First-principles data

Calculations on Cr$_\text{Ge}$ in zinc-blende GeSi with r2SCAN with HSE06 band edges (remark: unreliable, as a larger cell changes the relaxation energy greatly; this method missed its lab check on levels) yield a mean phonon energy E$_{ph}$ for capture of a hole by the -1 charge state of 26 meV.
Calculations on Ru$_\text{Ge}$ in diamond-cubic germanium with r2SCAN with HSE06 band edges (remark: an unsure finite-size correction; unreliable, as a larger cell changes the relaxation energy greatly; this method missed its lab check on levels) yield a mean phonon energy E$_{ph}$ for capture of a hole by the -1 charge state of 21 meV.
Calculations on As$_\text{Se}$ in hexagonal cadmium selenide with DD-RSH-CAM (remark: unreliable, as a larger cell changes the relaxation energy greatly; this method missed its lab check on levels) yield a mean phonon energy ħω for electron capture at q = 0 of 19 meV.
With DD-RSH-CAM, we obtain for W$_\text{i}$ in c-boron phosphide (remark: a lower state may be missing; unreliable, as a larger cell changes the relaxation energy greatly; this method missed its lab check on levels) a mean phonon energy ħω for electron capture at q = +1 of 29 meV.
With HSE06, we obtain for Ag$_\text{Si}$ in c-silicon (remark: unreliable, as a larger cell changes the relaxation energy greatly) a mean phonon energy E$_{ph}$ for capture of a hole by the -1 charge state of 39 meV.
Calculations on C$_\text{In}$ in zinc-blende indium phosphide (F$\bar{4}$3m) with r2SCAN+rVV10 with HSE06 band edges (remark: unreliable, as a larger cell changes the relaxation energy greatly; this method missed its lab check on levels) yield a mean phonon energy E$_{ph}$ for capture of a hole by the 0 charge state of 25 meV.